Simulation summary

DFT (LDA) run on RbTaO3 (space group Amm2) (remark: doubtful: the cell is unstable against strain in DFT) finished: bulk modulus = 192 GPa
DFT (PBE) run on Mg2CdZn5Se8 (space group R3m), -1% biaxial strain in the (0001) plane finished: lattice constant a = 4.095 Å, lattice constant c = 82.04 Å, density = 4.681 g/cm³, mean distance to the nearest neighbour = 2.505 Å, shortest distance from Cd to its first shell of neighbours = 2.618 Å, longest distance from Cd to its first shell of neighbours = 2.661 Å
DFT (PBE) run on CSi7 (space group I-42m) finished: bulk modulus = 108 GPa
DFT (PBE) run on NiPtSi2 (space group #99) finished: density of states within about 0.2 eV of the Fermi level = 0.261 states/eV per atom, mean Fermi velocity = 5.706 10⁵ m/s